[HSE06 with spin–orbit coupling] 6R-PbI₂ (space group R-3m), mobile electrons: Seebeck coefficient at 600 K (doping 1e+18 per cm³) = -543 μV/K, Seebeck coefficient at 600 K (doping 1e+19 per cm³) = -346 μV/K, Seebeck coefficient at 600 K (doping 1e+20 per cm³) = -163 μV/K, Seebeck coefficient at 600 K (doping 1e+21 per cm³) = -34 μV/K
[r2SCAN with spin–orbit coupling] HgCuAgSiSe₄ (space group I-4), mobile electrons (remark: The undoped crystal's own electrons and holes change the coefficient by 10 μV/K or more up to 10¹⁸ per cm³ at 600 K and up to 10¹⁹ at 900 K, and the second set's often at heavier doping and lower temperature too. Those values hang on the gap, and on giving electrons and holes the same relaxation time. r2SCAN usually makes a gap too narrow. HSE06 gives these bands a gap of 0.80 eV): Seebeck coefficient at 600 K (doping 1e+18 per cm³) = -121 μV/K, Seebeck coefficient at 600 K (doping 1e+19 per cm³) = -114 μV/K, Seebeck coefficient at 600 K (doping 1e+20 per cm³) = -94 μV/K
[r2SCAN with spin–orbit coupling] Hf₂Ba₃O₇ (space group I4/mmm), free holes: Seebeck coefficient at 600 K (doping 1e+18 per cm³) = 818 μV/K, Seebeck coefficient at 600 K (doping 1e+19 per cm³) = 619 μV/K, Seebeck coefficient at 600 K (doping 1e+20 per cm³) = 421 μV/K, Seebeck coefficient at 600 K (doping 1e+21 per cm³) = 227 μV/K
[HSE06 with spin–orbit coupling] Na₂C₆O₄Br₂·4H₂O (space group P-1), free holes: Seebeck coefficient at 600 K (doping 1e+18 per cm³) = 721 μV/K, Seebeck coefficient at 600 K (doping 1e+19 per cm³) = 522 μV/K, Seebeck coefficient at 600 K (doping 1e+20 per cm³) = 323 μV/K, Seebeck coefficient at 600 K (doping 1e+21 per cm³) = 115 μV/K
[HSE06 with spin–orbit coupling] alpha-(UO₂)₂(C₂O₄)(OH)₂·2H₂O, mobile electrons (remark: The electrons are so heavy that they may hop rather than move in bands, which the calculation assumes): Seebeck coefficient at 600 K (doping 1e+18 per cm³) = -849 μV/K, Seebeck coefficient at 600 K (doping 1e+19 per cm³) = -651 μV/K, Seebeck coefficient at 600 K (doping 1e+20 per cm³) = -452 μV/K, Seebeck coefficient at 600 K (doping 1e+21 per cm³) = -251 μV/K
[HSE06 with spin–orbit coupling] In₂Te₃ (space group Imm2), mobile electrons: Seebeck coefficient at 600 K (doping 1e+18 per cm³) = -356 μV/K, Seebeck coefficient at 600 K (doping 1e+19 per cm³) = -202 μV/K, Seebeck coefficient at 600 K (doping 1e+20 per cm³) = -155 μV/K
[HSE06 with spin–orbit coupling] NbCu₃SeS₃ (space group R3m), mobile electrons: Seebeck coefficient at 600 K (doping 1e+18 per cm³) = -700 μV/K, Seebeck coefficient at 600 K (doping 1e+19 per cm³) = -502 μV/K, Seebeck coefficient at 600 K (doping 1e+20 per cm³) = -306 μV/K, Seebeck coefficient at 600 K (doping 1e+21 per cm³) = -125 μV/K
[HSE06 with spin–orbit coupling] Ba2CaSi4B2O14 (space group I-42m), electrons: Seebeck coefficient at 600 K (doping 1e+18 per cm³) = -503 μV/K, Seebeck coefficient at 600 K (doping 1e+19 per cm³) = -307 μV/K, Seebeck coefficient at 600 K (doping 1e+20 per cm³) = -131 μV/K
[HSE06 with spin–orbit coupling] SnZnSbAs (space group Cc), free holes: Seebeck coefficient at 600 K (doping 1e+18 per cm³) = 443 μV/K, Seebeck coefficient at 600 K (doping 1e+19 per cm³) = 267 μV/K, Seebeck coefficient at 600 K (doping 1e+20 per cm³) = 133 μV/K
[HSE06 with spin–orbit coupling] M-type TaYO₄, mobile electrons: Seebeck coefficient at 600 K (doping 1e+18 per cm³) = -724 μV/K, Seebeck coefficient at 600 K (doping 1e+19 per cm³) = -526 μV/K, Seebeck coefficient at 600 K (doping 1e+20 per cm³) = -329 μV/K, Seebeck coefficient at 600 K (doping 1e+21 per cm³) = -146 μV/K
[HSE06 with spin–orbit coupling] Cu2CdGeTe2S2 (space group Fmm2), electrons: Seebeck coefficient at 600 K (doping 1e+18 per cm³) = -441 μV/K, Seebeck coefficient at 600 K (doping 1e+19 per cm³) = -251 μV/K, Seebeck coefficient at 600 K (doping 1e+20 per cm³) = -100 μV/K
[HSE06 with spin–orbit coupling] AgScGe (space group P-62m), free holes: Seebeck coefficient at 600 K (doping 1e+18 per cm³) = -8 μV/K, Seebeck coefficient at 600 K (doping 1e+19 per cm³) = -8 μV/K, Seebeck coefficient at 600 K (doping 1e+20 per cm³) = -1 μV/K, Seebeck coefficient at 600 K (doping 1e+21 per cm³) = 49 μV/K
[r2SCAN with spin–orbit coupling] AlIrFeHf (space group F-43m), free holes (remark: The undoped crystal's own electrons and holes change the coefficient by 10 μV/K or more up to 10¹⁹ per cm³ at 600 K and up to 10²⁰ at 900 K, and the second set's often at heavier doping and lower temperature too. Those values hang on the gap, and on giving electrons and holes the same relaxation time. HSE06 gives these bands a gap of 1.40 eV): Seebeck coefficient at 600 K (doping 1e+18 per cm³) = 163 μV/K, Seebeck coefficient at 600 K (doping 1e+19 per cm³) = 310 μV/K, Seebeck coefficient at 600 K (doping 1e+20 per cm³) = 161 μV/K, Seebeck coefficient at 600 K (doping 1e+21 per cm³) = 75 μV/K
[r2SCAN with spin–orbit coupling] C6H6CdN4O4 (space group P-1), holes (remark: The holes are so heavy that they may hop rather than move in bands, which the calculation assumes): Seebeck coefficient at 600 K (doping 1e+18 per cm³) = 728 μV/K, Seebeck coefficient at 600 K (doping 1e+19 per cm³) = 530 μV/K, Seebeck coefficient at 600 K (doping 1e+20 per cm³) = 331 μV/K, Seebeck coefficient at 600 K (doping 1e+21 per cm³) = 126 μV/K
[HSE06 with spin–orbit coupling] SrBiBS4 (space group C2/m), holes: Seebeck coefficient at 600 K (doping 1e+18 per cm³) = 585 μV/K, Seebeck coefficient at 600 K (doping 1e+19 per cm³) = 388 μV/K, Seebeck coefficient at 600 K (doping 1e+20 per cm³) = 202 μV/K, Seebeck coefficient at 600 K (doping 1e+21 per cm³) = 72 μV/K
[r2SCAN with spin–orbit coupling] BaZnAsF (space group P4/nmm), holes (remark: The undoped crystal's own electrons and holes change the coefficient by 10 μV/K or more up to 10¹⁸ per cm³ at 600 K and up to 10¹⁹ at 900 K, and the second set's often at heavier doping and lower temperature too. Those values, of which some even have their sign reversed, hang on the gap, and on giving electrons and holes the same relaxation time. r2SCAN usually makes a gap too narrow. HSE06 gives these bands a gap of 0.91 eV): Seebeck coefficient at 600 K (doping 1e+18 per cm³) = 323 μV/K, Seebeck coefficient at 600 K (doping 1e+19 per cm³) = 403 μV/K, Seebeck coefficient at 600 K (doping 1e+20 per cm³) = 222 μV/K, Seebeck coefficient at 600 K (doping 1e+21 per cm³) = 80 μV/K
[r2SCAN with spin–orbit coupling] ZnSr₃Sb₂O₉ (space group P-3m1), free holes: Seebeck coefficient at 600 K (doping 1e+18 per cm³) = 822 μV/K, Seebeck coefficient at 600 K (doping 1e+19 per cm³) = 624 μV/K, Seebeck coefficient at 600 K (doping 1e+20 per cm³) = 426 μV/K, Seebeck coefficient at 600 K (doping 1e+21 per cm³) = 229 μV/K
[HSE06 with spin–orbit coupling] InCaBr₃ (space group Cmcm), mobile electrons: Seebeck coefficient at 600 K (doping 1e+18 per cm³) = -562 μV/K, Seebeck coefficient at 600 K (doping 1e+19 per cm³) = -369 μV/K, Seebeck coefficient at 600 K (doping 1e+20 per cm³) = -214 μV/K, Seebeck coefficient at 600 K (doping 1e+21 per cm³) = -116 μV/K
[HSE06 with spin–orbit coupling] BaBe₂B₂O₆ (space group Fddd), free holes: Seebeck coefficient at 600 K (doping 1e+18 per cm³) = 761 μV/K, Seebeck coefficient at 600 K (doping 1e+19 per cm³) = 563 μV/K, Seebeck coefficient at 600 K (doping 1e+20 per cm³) = 366 μV/K, Seebeck coefficient at 600 K (doping 1e+21 per cm³) = 181 μV/K
[HSE06 with spin–orbit coupling] In₂GeTe₄ (space group I-4), mobile electrons: Seebeck coefficient at 600 K (doping 1e+18 per cm³) = -671 μV/K, Seebeck coefficient at 600 K (doping 1e+19 per cm³) = -473 μV/K, Seebeck coefficient at 600 K (doping 1e+20 per cm³) = -280 μV/K, Seebeck coefficient at 600 K (doping 1e+21 per cm³) = -112 μV/K
[HSE06 with spin–orbit coupling] CuSCN (space group P63mc), holes: Seebeck coefficient at 600 K (doping 1e+18 per cm³) = 634 μV/K, Seebeck coefficient at 600 K (doping 1e+19 per cm³) = 436 μV/K, Seebeck coefficient at 600 K (doping 1e+20 per cm³) = 245 μV/K, Seebeck coefficient at 600 K (doping 1e+21 per cm³) = 87 μV/K
[r2SCAN with spin–orbit coupling] Nb₄BaO₁₁ (space group P6₃22), mobile electrons: Seebeck coefficient at 600 K (doping 1e+18 per cm³) = -758 μV/K, Seebeck coefficient at 600 K (doping 1e+19 per cm³) = -559 μV/K, Seebeck coefficient at 600 K (doping 1e+20 per cm³) = -363 μV/K, Seebeck coefficient at 600 K (doping 1e+21 per cm³) = -175 μV/K
[HSE06 with spin–orbit coupling] BiCoTi (space group F-43m), mobile electrons: Seebeck coefficient at 600 K (doping 1e+18 per cm³) = -724 μV/K, Seebeck coefficient at 600 K (doping 1e+19 per cm³) = -525 μV/K, Seebeck coefficient at 600 K (doping 1e+20 per cm³) = -328 μV/K, Seebeck coefficient at 600 K (doping 1e+21 per cm³) = -145 μV/K
[HSE06 with spin–orbit coupling] RhPS4 (space group P-1), electrons: Seebeck coefficient at 600 K (doping 1e+18 per cm³) = -680 μV/K, Seebeck coefficient at 600 K (doping 1e+19 per cm³) = -482 μV/K, Seebeck coefficient at 600 K (doping 1e+20 per cm³) = -288 μV/K, Seebeck coefficient at 600 K (doping 1e+21 per cm³) = -123 μV/K